[transition-state theory on r²SCAN+rVV10] methylated amorphous SiO2 (a model of SiOCH), with 2.8 Si-CH3 and 1.4 OH per nm², carrying the product of Ru(chd)(CO)3 → Ru(chd)(CO)2* + CO, reaction Ru(chd)(CO)2* + H2 → Ru(chd)(CO)2(H2) (which leaves the surface), in-plane cell area 1.45 nm², pressure of the gas 10 Pa (remark: not checked against measurements; one patch of a glass that a learned potential made; the slab may have a lower form): Arrhenius activation energy of the reaction from the adsorbed state at 250 °C = 0.35 eV, log10 of the prefactor of the reaction from the adsorbed state in s⁻¹ at 250 °C = 12.0, log10 of the first-order rate constant for reaction of the adsorbed species, in s⁻¹, at 250 °C = 8.7, log10 of the back-reaction rate constant in s⁻¹ at 250 °C = 8.9, base-10 logarithm of the reactive sticking coefficient, 250 °C = -3.6